r2SCAN+rVV10 gives the reaction HfCp2Me2 → Hf(C5H5)Me2* + C5H5* (HfCp2Me2 = bis(cyclopentadienyl)dimethylhafnium) on TiN(100) (clean surface) (slab cell with a surface area of 1.16 nm²) a smallest of the 5 scissile hafnium–carbon bond distances at the transition state of 2.38 Å, a longest of the 5 scissile Hf–C bond lengths in the TS geometry of 3.46 Å, a lower bound on the imaginary frequency along the reaction coordinate at the transition state of 56 cm⁻¹ and a zero-point energy correction to the transition-state energy relative to the separated reactants of 0.01 eV.